## LiMn3Cr2O8 (Cm, monoclinic)
r²SCAN+U results
computed Eg^dir: 0.56 eV

## K2MgSiS4 (I-42m, tetragonal)
HSEsol results
computed Eg^dir: 4.84 eV
mass per unit volume: 2.36 g/cc